[HSE06-D3(BJ)//r²SCAN+rVV10] methylated a-SiO₂ representing SiOCH, with surface densities of 2.8 nm⁻² for Si-CH₃ and 1.4 nm⁻² for OH, reaction Ru(tmm)(CO)3 → Ru(tmm)(CO)2* + CO (Ru(tmm)(CO)3 = tricarbonyl(trimethylenemethane)ruthenium) at a full inhibitor layer of (tert-butyl)(dimethylamino)dimethylsilane (bound by SiMe2(tBu)(NMe2) + H* → SiC6H15* + C2H7N; 0.7 per nm²), 1.45 nm² cell (remark: not checked against measurements; a spectator ligand has slipped on or left its metal; from a constrained structure, not a true saddle; one patch of a glass that a learned potential made; the constraint may raise the top; the slab may have a lower form; the true top may be higher): transition-state energy (relative to the separated reactants) = 1.77 eV, activation barrier (from the adsorbed state) = 2.41 eV, shift of the transition-state energy by the inhibitor (inhibited less uninhibited surface, each at its best site) = 0.62 eV
[rev-vdW-DF2//r²SCAN+rVV10] bare Ru(0001), reaction Ru(tmm)(CO)3 → Ru(tmm)(CO)2* + CO* (Ru(tmm)(CO)3 = tricarbonyl(trimethylenemethane)ruthenium) at a full inhibitor layer of (dimethylamino)dimethyl(octyl)silane (bound by SiMe2(nOct)(NMe2) → SiC12H28N* + ½ H2; 1.9 per nm²), 1.57 nm² cell (remark: not checked against measurements): reaction energy (from the separated reactants to the adsorbed products) = -2.23 eV
[transition-state theory on optB88-vdW//r²SCAN+rVV10] hydroxylated monoclinic HfO₂(1̄11) slab with a terminal OH density of 2.3 nm⁻² and a bridging OH density of 2.3 nm⁻², reaction Ru(dmbd)(CO)3 → Ru(dmbd)(CO)2* + CO (Ru(dmbd)(CO)3 = tricarbonyl(2,3-dimethylbutadiene)ruthenium), 1.31 nm² cell, gas at 10 Pa (remark: r2SCAN+rVV10 missed its lab check on sticking probabilities; with estimated vibrations): log10 of the net rate per site in s⁻¹, ignoring competing reactions (150 °C) = -6.4, log10 of the net rate per site in s⁻¹, ignoring competing reactions (250 °C) = -5.5, log10 of the net rate per site in s⁻¹, ignoring competing reactions (350 °C) = -4.8, log10 of the net rate per site in s⁻¹, ignoring competing reactions (450 °C) = -4.3
[transition-state theory on rev-vdW-DF2//r²SCAN+rVV10] bare W(110) slab, reaction MoO2Br2 → MoO2Br* + Br* at a full inhibitor layer of butanethiol (bound by BuSH → C4H9S* + ½ H2; 6.1 per nm²), 1.48 nm² cell, gas at 10 Pa (remark: not checked against measurements; from a constrained structure, not a true saddle; the inhibitors move aside, over an unknown barrier; the top may be a constrained point on the way into the layer; with estimated vibrations): log10 of the reverse rate constant in s⁻¹ (400 °C) = -7.9, log10 of the reaction probability per collision (400 °C) = -24.1
[r²SCAN+rVV10] TiN (100), bare, inhibitor layer of (dimethylamino)dimethyl(3,3,3-trifluoropropyl)silane (bound by SiMe2(C2H4CF3)(NMe2) → SiC7H15NF3* + ½ H2), 1.78 nm² cell, 0.6 molecules per nm² (remark: this layer may not form): fraction of the surface covered by the molecules' van der Waals spheres = 0.32, diameter of the widest opening = 8.3 Å, mean height of the molecules' top atoms above the surface = 5.5 Å
[rev-vdW-DF2//r²SCAN+rVV10] Si(100)-(2×1), with one H on each dimer atom, carrying the product of Mo(cht)(CO)3 → Mo(cht)(CO)2* + CO, reaction Mo(cht)(CO)2* + H2 → Mo(cht)(CO)(H2)* + CO, 1.18 nm² cell (remark: not checked against measurements): reaction energy (from the separated reactants to the adsorbed products) = 1.20 eV, reaction energy (from the separated reactants to the separated products) = 1.35 eV, desorption energy of the gaseous product = 0.15 eV
[transition-state theory on rev-vdW-DF2//r²SCAN+rVV10] bare Cu(110) slab, reaction Ru(tmm)(CO)3 → Ru(tmm)(CO)2* + CO* (Ru(tmm)(CO)3 = tricarbonyl(trimethylenemethane)ruthenium) at a full inhibitor layer of aniline (bound by aniline → C6H6N* + ½ H2; 3.7 per nm²), 1.08 nm² cell, gas at 10 Pa (remark: not checked against measurements; from a constrained structure, not a true saddle; with estimated vibrations): Arrhenius activation energy of the reaction from the adsorbed state (250 °C) = 1.29 eV, log10 of the rate constant of the reaction from the adsorbed state in s⁻¹ (250 °C) = 0.1, log10 of the reverse rate constant in s⁻¹ (250 °C) = 5.5, log10 of the forward rate per site in s⁻¹, ignoring the reverse reaction (250 °C) = -9.4
[transition-state theory on r²SCAN+rVV10] a-Si₃N₄ with an areal density of 4.3 per nm² for NH₂ and 4.3 per nm² for NH, reaction N-H* + Mn(EtCp)2 → N-Mn(EtCp)* + EtCpH (Mn(EtCp)2 = bis(ethylcyclopentadienyl)manganese), 1.16 nm² cell, gas at 10 Pa (remark: not checked against measurements; includes a change of spin, on which the methods differ by about 1 eV; its edge-sharing tetrahedra may be unusually reactive; one patch of a glass that a learned potential made; the slab has a lower form): Arrhenius activation energy of desorption of the gaseous product (250 °C) = 0.69 eV
[transition-state theory on HSE06-D3(BJ)//r²SCAN+rVV10] amorphous Al₂O₃ film surface with an areal OH density of 7.2/nm², reaction [C6H5N]H* + ZnEt2 → [C6H5N]ZnEt* + C2H6 (ZnEt2 = diethylzinc) at a full inhibitor layer of aniline (bound by aniline + OH* → C6H6N* + H2O; 4.5 per nm²), less one molecule per cell,, 1.11 nm² cell, gas at 10 Pa (remark: not checked against measurements; an unconfirmed saddle; crowded by its periodic images; one patch of a glass that a learned potential made; the separated products may be too high; the slab has a lower form; with estimated vibrations): log10 of the net rate per site in s⁻¹, ignoring competing reactions (150 °C) = -12.3, log10 of the net rate per site in s⁻¹, ignoring competing reactions (250 °C) = -10.3, log10 of the net rate per site in s⁻¹, ignoring competing reactions (350 °C) = -9.0
[transition-state theory on optB88-vdW//r²SCAN+rVV10] bare c-TaN(100) (distorted), reaction Hf(NO3)4 → HfN2O7* + NO2* + NO3* (in which further bonds part too), 1.54 nm² cell, gas at 10 Pa (remark: r2SCAN+rVV10 missed its lab check on sticking probabilities; a lower, reacted state exists; a structure isn't fully relaxed; an upper limit; its electronic state is in doubt; no saddle was found; the ideal slab's distortion is peculiar to this cell): log10 of the reaction probability per collision (250 °C) = 0.0